m-zirconia, complex of a hydrogen interstitial defect and a fluorine interstitial defect, charge -1, spin 1/2, about C1 symmetry, nucleus: Zr with 7 O at 2.06 to 2.28 Å, 3.34 Å from the atom with the most spin by r²SCAN on HSE06 geometries (remark: hardly checked against measurements for such a metal; this charge is never the stable one; the orbital term is left out, and may be large; the isotropic part lacks core polarization; in a test radical the isotropic part was over 25% off the all-electron value) -> ⁹¹Zr anisotropic hyperfine coupling constant b (A∥ = a + 2b) -1.12 MHz
HfZrO4 (Pc), vacancy of Hf, polar orthorhombic phase, Hf and Zr in alternate (001) planes, charge -1, spin 1/2, about C1 symmetry, nucleus: Zr with 7 O at 2.05 to 2.33 Å, 4.18 Å from the atom with the most spin by hybrid DFT (HSE06) (remark: the state is in doubt; the isotropic part lacks core polarization) -> ⁹¹Zr anisotropic hyperfine coupling constant b (A∥ = a + 2b) -0.17 MHz